Computed values

non-crystalline InGaZnO4 formed by cooling at 3 kelvin per picosecond, O atom (neighbours Ga at 1.85 Å (which has 5 O), Zn at 2.08 Å (4 O), In at 2.16 Å (6 O), In at 2.19 Å (6 O)), defect-free, quenched sample 4, 1 eV broadening, energy scale calibrated to ZnO's measured peak / r2SCAN with half a core hole (remark: not checked against measurements; a learned potential made the glass) / peak cross-section of the O K-edge absorption (1st of 3 peaks): 1.29 Mb / peak cross-section of the O K-edge absorption (2nd of 3 peaks): 1.02 Mb / peak cross-section of the O K-edge absorption (3rd of 3 peaks): 0.58 Mb